Ba8 Bi4 O17 (Cm, no. 8) was studied in r2SCAN+rVV10, where its total magnetic moment per atom equals 0.0 μB per atom. Within r2SCAN meta-GGA, Al5 Mn3 (P4/mmm, no. 123) is found to have a total magnetic moment per atom of 0.0 μB per atom. Within r2SCAN+rVV10, InSb3Te6 (R3m) is found to have a total magnetic moment per atom of 0.0 μB per atom. Within r2SCAN+rVV10, Co1 Nd2 Sb4 (P-4m2, no. 115) (remark: 4f moments left out) is found to have a total magnetic moment per atom of 0.0 μB per atom. B1 Co1 Mo1 (Pnma, no. 62) was studied in r2SCAN meta-GGA, where its total magnetic moment per atom equals 0.0 μB per atom. Within HSE06+D3, gallium telluride (GaTe) (R3m, no. 160) is found to have a total magnetic moment per atom of 0.0 μB per atom. hexagonal FeInO₃ was studied in r2SCAN+U, where its total magnetic moment per atom equals 0.0 μB per atom. Al15 Cu8 O32 Si1 (C2/m, no. 12) was studied in r2SCAN+U (remark: the magnetic order is undecided), where its total magnetic moment per atom equals 0.1 μB per atom. Within HSE06+D3, Rb2Cd3SnP4 (Cm) is found to have a total magnetic moment per atom of 0.0 μB per atom. Within r2SCAN0, Cs24 O24 Pr7 Sr1 (Cm, no. 8) (remark: 4f moments left out; the magnetic order is undecided) is found to have a total magnetic moment per atom of 0.0 μB per atom. Within r2SCAN meta-GGA, La4 N4 Sc1 (I4/m, no. 87) (remark: the magnetic order is undecided) is found to have a total magnetic moment per atom of 0.1 μB per atom. Pb5ZrTi4O15 (Cmm2) was studied in r2SCAN meta-GGA, where its total magnetic moment per atom equals 0.0 μB per atom. monoclinic Sr₂CaWO₆ was studied in r2SCAN meta-GGA, where its total magnetic moment per atom equals 0.0 μB per atom. F32 La1 Ni4 Y7 (Cm, no. 8) was studied in r2SCAN+U (remark: the magnetic order is undecided), where its total magnetic moment per atom equals 0.0 μB per atom. CsC2N3 (P63/m) was studied in r2SCAN meta-GGA, where its total magnetic moment per atom equals 0.0 μB per atom. Within HSE06 hybrid DFT, CuPt-ordered GaAs₀.₅P₀.₅ is found to have a total magnetic moment per atom of 0.0 μB per atom.